Computed values

compound; space group; theory; result; measured
C8H18N3OP; P-1; r2SCAN+rVV10 shifted to the HSE06 gap; "index of refraction at 589 nm for light polarized 38° from the c-axis 1.59; refractive index at 589 nm in a direction 29° from the a axis 1.59; refractive index n at 26° from [010] (λ = 589 nm) 1.62"; -
Cs2Hg2MnCl4; I4/mmm; r2SCAN+rVV10 shifted to the HSE06 gap; "RI at 589 nm (polarization ⊥ c) 2.05; n (E ∥ c, λ = 589 nm) 2.44"; -
LaWB4; Pbam; r2SCAN shifted to the HSE06 gap; "refractive index na at 589 nm 3.93; n (E ∥ b, λ = 589 nm) 4.28; n (E ∥ c, λ = 589 nm) 3.93"; -
orthorhombic-I ZrO2; Pbca; r2SCAN shifted to the HSE06 gap; "refractive index na at 589 nm 2.17; n (E ∥ b, λ = 589 nm) 2.12; n (E ∥ c, λ = 589 nm) 2.19"; "ZrO2 (cubic, Fm-3m): refractive index 2.18 (single crystal, at 589 nm, synthetic gem cubic zirconia); ZrO2 (phase not stated): refractive index 2.13"
C7H7Cl2CuNO; P-1; r2SCAN+rVV10 shifted to the HSE06 gap; "refractive index n at 33° from [010] (λ = 589 nm) 1.65; refractive index at 589 nm in a direction 51° from the a axis 1.94; index of refraction at 589 nm for light polarized 14° from the c-axis 2.00"; -
RbHg2MnCl8; P-1; r2SCAN+U+rVV10 shifted to the HSE06 gap; "index of refraction at 589 nm for light polarized 15° from the c-axis 1.94; n(589 nm, E nearly ⊥ ac) 2.12; refractive index at 589 nm in a direction 24° from the a axis 2.19"; -
Tutton salt K2Ni(SO4)2·6H2O; -; r2SCAN+U shifted to the HSE06 gap; "refractive index at 589 nm nearly normal to the bc plane 1.51; n (E ∥ b, λ = 589 nm) 1.52; index of refraction at 589 nm for light polarized 3° from the c-axis 1.53"; refractive index 1.484 (monoclinic, at 589 nm, least principal value)
K5I4Cl; Immm; r2SCAN+rVV10 shifted to the HSE06 gap; "refractive index na at 589 nm 1.73; n (E ∥ b, λ = 589 nm) 1.73; n (E ∥ c, λ = 589 nm) 1.74"; -
Cs4La3ErS8; R-3m; r2SCAN+rVV10 shifted to the HSE06 gap; "RI at 589 nm (polarization ⊥ c) 2.28; n (E ∥ c, λ = 589 nm) 2.19"; -
Al(NH3)2F3; C2/m; r2SCAN+rVV10 shifted to the HSE06 gap; "index of refraction at 589 nm for light polarized 61° from the c-axis 1.45; n (E ∥ b, λ = 589 nm) 1.47; refractive index at 589 nm in a direction 18° from the a axis 1.47"; -
K3AuH2; P21/m; r2SCAN+rVV10 shifted to the HSE06 gap; "refractive index at 589 nm in a direction 26° from the a axis 2.05; index of refraction at 589 nm for light polarized 13° from the c-axis 2.12; n (E ∥ b, λ = 589 nm) 2.25"; -
TlMgGaF6; Imma; r2SCAN shifted to the HSE06 gap + SOC; "refractive index na at 589 nm 1.57; n (E ∥ b, λ = 589 nm) 1.58; n (E ∥ c, λ = 589 nm) 1.58"; -
LiCdPO4; Pna21; r2SCAN shifted to the HSE06 gap; "refractive index na at 589 nm 1.70; n (E ∥ b, λ = 589 nm) 1.69; n (E ∥ c, λ = 589 nm) 1.69"; -
NaSr3Sb2H; Immm; r2SCAN+rVV10 shifted to the HSE06 gap; "refractive index na at 589 nm 3.20; n (E ∥ b, λ = 589 nm) 3.34; n (E ∥ c, λ = 589 nm) 3.22"; -
Ca2TaMoO6; P21/c; r2SCAN+U shifted to the HSE06 gap; "index of refraction at 589 nm for light polarized 11° from the c-axis 2.31; refractive index at 589 nm in a direction 24° from the a axis 2.32; n (E ∥ b, λ = 589 nm) 2.34"; -
Mg4TiN4; P-1; r2SCAN shifted to the HSE06 gap; "refractive index at 589 nm in a direction 38° from the a axis 2.38; refractive index n at 22° from [010] (λ = 589 nm) 2.39; index of refraction at 589 nm for light polarized 40° from the c-axis 2.48"; -
Tl2Sc2SnS6; C2/m; r2SCAN+rVV10 shifted to the HSE06 gap; "index of refraction at 589 nm for light polarized 25° from the c-axis 2.95; refractive index at 589 nm in a direction 41° from the a axis 3.00; n (E ∥ b, λ = 589 nm) 3.02"; -
Mn3(AsO4)(OH)4; Pnma; r2SCAN+U shifted to the HSE06 gap; "refractive index na at 589 nm 1.82; n (E ∥ b, λ = 589 nm) 1.79; n (E ∥ c, λ = 589 nm) 1.86"; refractive index 1.801 (flinkite, at 589 nm)
C18H14N2O2; P-1; r2SCAN+rVV10 shifted to the HSE06 gap; "index of refraction at 589 nm for light polarized 46° from the c-axis 1.74; refractive index at 589 nm in a direction 18° from the a axis 1.79; refractive index n at 48° from [010] (λ = 589 nm) 2.03"; -
Al2SeSCl2; Cm; r2SCAN+rVV10 shifted to the HSE06 gap; "refractive index at 589 nm for light polarized nearly perpendicular to the ab plane 1.96; refractive index at 589 nm in a direction 8° from the a axis 1.99; n (E ∥ b, λ = 589 nm) 2.04"; -
NaPaGeO5; C2/c; r2SCAN shifted to the HSE06 gap; "refractive index at 589 nm in a direction 12° from the a axis 1.78; n (E ∥ b, λ = 589 nm) 1.79; index of refraction at 589 nm for light polarized 12° from the c-axis 1.84"; -
RbCdInP2; C2/m; r2SCAN+rVV10 shifted to the HSE06 gap; "index of refraction at 589 nm for light polarized 4° from the c-axis 3.06; n (E ∥ b, λ = 589 nm) 3.07; refractive index at 589 nm nearly normal to the bc plane 3.44"; -
La2ONCl; C2/m; r2SCAN shifted to the HSE06 gap; "index of refraction at 589 nm for light polarized 13° from the c-axis 2.07; n (E ∥ b, λ = 589 nm) 2.21; refractive index at 589 nm in a direction 52° from the a axis 2.25"; -
C4H6N2O; C2/c; r2SCAN+rVV10 shifted to the HSE06 gap; "n (E ∥ b, λ = 589 nm) 1.63; refractive index at 589 nm in a direction 25° from the a axis 1.69; index of refraction at 589 nm for light polarized 10° from the c-axis 1.76"; -